Simulation summary

DFT-PBEsol run on SrZn₂Al₅ (0 1 0) (space group Immm), film thickness 14.6 Å finished: work function Φ = 4.01 eV
DFT (r2SCAN) run on Nb₅Pt₄Cu (1 1 0) (space group P4/mmm), film thickness 7.9 Å finished: work function Φ = 4.42 eV
DFT-PBEsol run on Sc4NbCo5 (space group P4/mmm), (101) surface, 12.1 Å film finished: work function Φ = 3.67 eV
GAM run on C14 Laves phase ScTc₂ (10-10) (space group P6₃/mmc), film thickness 13.5 Å finished: work function Φ = 3.50 eV
r²SCAN+SOC run on Zr₂PtPdGa₂ (11-20) (space group P-6m2), film thickness 8.9 Å finished: work function Φ = 4.57 eV
r²SCAN+SOC run on Ta₄SnC₂P (11-20) (space group P-6m2), film thickness 6.5 Å finished: work function Φ = 4.26 eV
MS2 run on RhAs₂ (rhodium diarsenide) (space group P2₁/c), (0 0 1) face, film thickness 5.6 Å finished: work function Φ = 4.79 eV
DFT-PBEsol run on Ir₂PdSn₄ (10-11) (space group R-3m), film thickness 3.6 Å finished: work function Φ = 4.30 eV
DFT (LDA) run on TaWSi₄ (1 1 0) (space group P4/mmm), film thickness 4.6 Å finished: work function Φ = 4.92 eV
HISS run on V₂Mo₅ (0 0 1) (space group C2/m), film thickness 13.6 Å finished: work function Φ = 3.73 eV
DFT (r2SCAN) run on LaRuIrGa2 (space group I-4m2), (100) surface, 8.7 Å film finished: work function Φ = 4.18 eV
hybrid DFT (HSE06) run on CuO₂Br (11-20) (space group R-3m), film thickness 9.4 Å (remark: doubtful) finished: work function Φ = 6.29 eV